Calculated properties

formula  space group  functional  E_f [eV/atom]
V₂GaN MAX phase  -  r2SCAN+D3(BJ)-ATM  -0.9
orthorhombic Ti₄Si₃Pt  Cmmm  vdW-DF3-opt1  -0.7
Ni5Al3  Cmmm  LDA  -0.6
orthorhombic TaPtAl  Imma  HSE  -0.8